Calculated properties

Q: What does r2SCAN+rVV10 on rev-vdW-DF2 geometries give for an ordered monolayer of the carboxylic acid C11H5F17O2 (R-COOH → RCOO* + H*, R = 1H,1H,2H,2H-perfluorodecyl, H* on a surface anion) on clean Cu2O(111) (remark: not checked against measurements; a non-stoichiometric surface may be more stable; a small difference, which magnifies errors; at one density or more, includes a rearrangement of the surface; at one density or more, protons moved, so the layer isn't quite the equation's product)?
A: The reaction energy per added molecule (on going from 2.15 to 3.23 per nm², negative if favourable) is -2.7 eV.

Task: estimate the r2SCAN+rVV10//rev-vdW-DF2 result for Al(N(CH3)2)2* + TaI5* → Al(N(CH3)2)2I* + TaI4* on the Al-terminated Al3Ta(110) surface (remark: the same calculation in rev-vdW-DF2 missed its lab check).
Answer: activation barrier from the separately adsorbed reactants 0.15 eV

Task: estimate the (RPA+rSE)@PBEsol//r2SCAN+rVV10 result for the reaction OH(surface) + HCl(g) → Cl(surface) + H2O(g) on hydroxylated α-Al2O3(0001), with 15.3 bridging OH per nm², after replacing 15.3 OH per nm² by Cl (1.37 nm² cell) (remark: not checked against measurements; a rebuilt layer, which a real surface needn't reach).
Answer: mean reaction energy (from zero up to this coverage) 0.64 eV

Task: estimate the transition-state theory on rev-vdW-DF2//r2SCAN+rVV10 result for the reaction O-H* + MoO2Cl2 → O-MoO2Cl* + HCl at a full inhibitor layer of bis(dimethylamino)dimethylsilane (bound by SiMe2(NMe2)2 + H* → SiC4H12N* + C2H7N; 2.0 per nm²), less one molecule per cell, on amorphous TiO2 with 4.1 OH per nm² (1.46 nm² cell, gas at 10 Pa) (remark: not checked against measurements; one patch of a glass that a learned potential made; with estimated vibrations).
Answer: log10 of the net rate per site in s⁻¹, ignoring competing reactions (250 °C) 0.5, log10 of the net rate per site in s⁻¹, ignoring competing reactions (400 °C) 0.3 and log10 of the net rate per site in s⁻¹, ignoring competing reactions (550 °C) 0.2